First-principles data

Q: What does RPBE//rev-vdW-DF2 give for HF(ads) → F(ads) + H(ads) on Ru(0001) with 11.8 F atoms per nm² preadsorbed (in-plane cell area 1.02 nm²) (remark: it binds differently on the clean surface)?
A: The ΔETS relative to the clean surface (gas-phase reference for both) is 1.09 eV.

Q: What does RPBE//rev-vdW-DF2 give for bond cleavage in CH3CH2I* to yield CH2CH2I* and H* on Rh(111) with an acetylacetonate adlayer of 1.9 ligands nm⁻² (1.57 nm² cell, acac: acetylacetonate) (remark: the clean surface's cell may differ in width)?
A: The ΔETS relative to the clean surface (gas-phase reference for both) is 1.49 eV.